* Ca2Sn3O8 (C2/m): DFT-HSE06 calculated smallest direct gap 4.60 eV
* CuCrO4 (Cmcm): r2SCAN+U+rVV10 calculated smallest direct gap 1.78 eV
* Cd4TeS3 (I-42m): DFT-HSE06 calculated smallest direct gap 1.79 eV, calculated energy gap including spin-orbit interaction 1.66 eV
* monoclinic LaTaO₄: DFT-HSE06 calculated smallest direct gap 5.16 eV
* CuInGeS4 (I-4): DFT-HSE06 calculated smallest direct gap 2.44 eV, calculated energy gap including spin-orbit interaction 2.43 eV
* GeSiTe3 (P1): DFT-HSE06 calculated smallest direct gap 1.77 eV, calculated energy gap including spin-orbit interaction 1.57 eV
* Mo2 O9 Zn3 (P2₁/m): DFT-HSE06 calculated smallest direct gap 4.58 eV
* InGaAl2O6 (Cm): DFT-r2SCAN calculated smallest direct gap 3.58 eV
* CaAl2O4 (P6322): DFT-HSE06 calculated smallest direct gap 5.11 eV
* Cd1 Ge1 In2 N4 (Pmn2₁): DFT-HSE06 calculated smallest direct gap 1.40 eV, calculated energy gap including spin-orbit interaction 1.40 eV
* MgBe2Se3 (Cc): DFT-HSE06 calculated smallest direct gap 3.84 eV, calculated energy gap including spin-orbit interaction 3.40 eV, density ρ 3.90 g/cc, formation energy with respect to competing phases 52 meV per atom
* (C₅H₉N₄)(CH₃O₃S)·H₂O (P-1): DFT-HSE06 calculated smallest direct gap 4.57 eV
* Li3 O10 Ti2 V3 (P-1): DFT-HSE06 calculated smallest direct gap 2.59 eV, density ρ 3.89 g/cc, formation energy with respect to competing phases 45 meV per atom
* K1 La1 O2 (R-3m): DFT-HSE06 calculated smallest direct gap 5.23 eV
* Pr3BiO4Br4 (Pmm2): DFT-HSE06 (remark: 4f levels left out) calculated smallest direct gap 4.71 eV, calculated energy gap including spin-orbit interaction 3.98 eV
* Gd3Si2O8Br (Ima2): DFT-HSE06 calculated smallest direct gap 5.66 eV, calculated energy gap including spin-orbit interaction 5.46 eV